Compound & Symmetry & System & Method & Result \\
\hline
LiYScIr & P4/nmm & - & r2SCAN meta-GGA & density 7.24 g/cm³; cohesive energy per atom 4.84 eV/atom; DOS at the Fermi level 0.54 per eV per atom \\
strontium magnesium disilicate & P2$_{1}$/c & - & HSE06 hybrid DFT & calculated smallest direct band-gap energy E$_{g}$,dir 6.28 eV; density 3.71 g/cm³; energy above the convex hull of competing phases 24 meV/atom \\
Ba$_{3}$TiTc$_{2}$O$_{9}$ & P$\bar{3}$m1 & - & r2SCAN meta-GGA & atomic volume 13.0 Å3/atom \\
Tc$_{3}$P & I$\bar{4}$2m & - & r2SCAN meta-GGA & atomic volume 13.6 Å3/atom \\
sodium trifluorostannate & R$\bar{3}$ & - & HSE06 hybrid DFT & calculated band-gap energy 4.08 eV \\
CrReF$_{6}$ & P$\bar{1}$ & - & r2SCAN+U & atomic volume 13.6 Å3/atom \\
Ba$_{3}$Sn$_{2}$O$_{4}$Te$_{3}$ & R3m & - & r2SCAN meta-GGA & r2SCAN high-frequency relative permittivity 5.08 \\
MnSb$_{4}$ & P2$_{1}$/c & - & HSE06 hybrid DFT & calculated band-gap energy 0.00 eV \\
Li7LaGe2 & R-3m & no spin & r2SCAN+rVV10 & density 2.82 g/cm³; cohesive energy per atom 2.74 eV/atom; DOS at the Fermi level 0.303 per eV per atom \\
manganese(III) arsenate & C2/c & - & HSE06 hybrid DFT & calculated smallest direct band-gap energy E$_{g}$,dir 2.74 eV \\
RbNaPtC$_{2}$ & P2$_{1}$/m & - & r2SCAN+rVV10 & density 5.05 g/cm³; energy above the convex hull of competing phases 50 meV/atom; cohesive energy per atom 4.79 eV/atom \\
CsCuWS$_{4}$ & I$\bar{4}$ & - & DFT (PBE) & heat of formation -0.79 eV/atom \\